Simulation summary

formula; space group; system; method; work function [eV]
Ga2Al3O8; C2/m; (100) surface, 13.5 Å film; HSE; 7.65